Computed values

At the DFT-HSE06 level, ordered Hg0.25Mg0.75Te0.75Se0.25 (space group Pm) (remark: doubtful: it includes the strain energy of another functional's geometry) shows a mixing energy relative to HgMg3Te4 and HgMg3Se4 in the Amm2 structure of 15.93 meV/atom.
According to WC, ordered Hg0.25Mg0.75Te0.5Se0.5 (space group Amm2) (remark: doubtful: it includes the strain energy of another functional's geometry) has a mixing energy relative to HgMg3Te4 and HgMg3Se4 in the Amm2 structure of 13.81 meV/atom.